With DFT-LDA, we obtain for phosphorus replacing tellurium in a sheet of PtTe2 (12.5% P) (remark: doubtful) a work function φ of 4.71 eV.
With LAK, we obtain for the (100) surface plane of Ag2Se (Cmcm) (9.0 Å film) (remark: doubtful: it includes the strain energy of another functional's geometry) a surface energy per unit area of 0.31 J/m².
Calculations on the (010) surface plane of YScO3 (P2_1/m) (3.7 Å film) with HSE yield a calculated energy band gap of 4.75 eV. As measured, YScO3 (amorphous) has a band gap of 6.0 eV (film).
Calculations on the (10-10) surface plane of Ta2NbC3 (P-3m1) (10.9 Å film) with rev-vdW-DF2 (remark: doubtful: it includes the strain energy of another functional's geometry) yield a surface energy per unit area of 3.81 J/m².
With GGA-PBE, we obtain for the (11-20) surface of BaCd2SbBi (P3m1) (7.4 Å film) a conduction band minimum below the vacuum level of 3.42 eV.
With GGA-PBEsol, we obtain for the (110) surface of NbVO4 (I41md) (9.4 Å film) a surface energy per unit area of 1.02 J/m².
Calculations on TaW2NbC3 (Cm) with r²SCAN yield a cell volume per atom of 11.8 Å3/atom.
Calculations on the (11-20) surface plane of GaAlNP (R3m) (3.5 Å film) with r²SCAN yield an E_vac − E_VBM of 4.97 eV.
With GGA-PBE, we obtain for the (100) surface plane of CrTaO4 (Cmmm) (13.0 Å film) a magnetic moment of 0.48 μ_B/atom.
With GGA-PBEsol, we obtain for Ag2TaSbO6 (R-3) (remark: doubtful: it includes the strain energy of another functional's geometry) a formation energy referenced to the R-3c phases of AgTaO3 and AgSbO3 of -7.176 meV atom⁻¹.
With HSE, we obtain for a neutral tellurium vacancy defect (6-fold site) in a sheet of Sb2Te3 (35-atom cell) (remark: doubtful: a hybrid seldom loses a moment, so this one has probably kept a false state from its start) a calculated widest gap in the density of states around E_F of 0.667 eV, a calculated gap between the highest occupied and lowest unoccupied levels of 0.205 eV, a total magnetic moment per cell of 0.000 μ_B and a maximum local spin moment of 0.000 μ_B.
Calculations on magnesium replacing lithium in Li2FeCoO4 (R-3m) (1 in 8) with GGA-PBEsol yield a cell parameter a of 2.826 Å, a unit-cell parameter c of 28.13 Å, a ⟨d⟩ from the doped site to its 6 NNs of 2.038 Å and a volume change per atom of 2.432 %.